Calculated properties

Compound & Space group & Method & G$_H$ [GPa] & Modulus of elasticity (Hill average) [GPa] & ν$_H$ & Aggregate compressional wave velocity V$_P$ [km/s] & Polycrystalline shear wave velocity [km/s] & Elastic Debye temperature θ$_D$ [K] \\
\hline
Fe$_2$PtNi & Cmmm, #65 & EAM (force field) & 49.35 & 135.1 & 0.369 & 4.301 & 1.959 & 288.8 \\